Calculated properties

crystal & space group & case & functional & remark & result \\
\hline
tetragonal In5ZnCa & P4/mmm & - & rev-vdW-DF2 & - & density of states within about 0.4 eV of the Fermi level 0.425 states/eV per atom \\
AuCu3-type Sn3Yb(111) & - & film thickness 10.7 Å & HSE06 & 4f levels left out & computed band gap 0.00 eV \\
Hf2TiS2Se4 & P-3m1 & neutral Ti vacancy, 36-atom cell, from the pure elements & HSE06+D3(BJ) & doubtful: it includes the strain energy of another functional's geometry & formation energy 8.88 eV \\
Ga5PSb4 & Imm2 & (100) surface, 8.5 Å film & HLE17 & - & ionization energy 5.83 eV \\
double perovskite RuLa2NaO6 & - & Mg substitutional on Na, 1 of 4 replaced & r2SCAN & not the ground state & net spin moment of the cell 11 μB; largest spin moment on one atom 1.717 μB \\
monoclinic SnMnSe4 & P2/m & 2D sheet, 1 monolayer & HSE06 & - & net magnetic moment 0.50 μB/atom \\
Yb4H4BrCl3 & I4mm & - & r2SCAN & - & mean electron effective mass 0.61 m_e \\
cubic Cu3Ru4O12 & Im-3 & - & r2SCAN & - & density of states within about 0.4 eV of the Fermi level 0.659 states/eV per atom \\
monoclinic Zn2AgCuRb2S4 & C2/m & - & PBEsol & - & energy of mixing from RbAgZnS2 and RbCuZnS2 in the Cmme structure -0.423 meV/atom \\
hexagonal NbTaIn2N4 & P-6m2 & neutral In on the Nb site, 32-atom simulation cell, with respect to the elemental phases & PET-OMAD-S (machine-learned potential) & - & formation energy 4.72 eV \\
alpha-GeSe & Pnma & Te substituting for Ge, 1 in 16 & PET-OMAD-S (machine-learned potential) & doubtful: it includes the strain energy of another functional's geometry & substitution energy 1.39 eV \\
tetragonal Cs2TeCl4I2 & I4/m & neutral missing Te atom, supercell size: 36 atoms & HSE06 & - & computed widest gap near the Fermi level 2.284 eV; computed gap between filled and empty levels 2.284 eV \\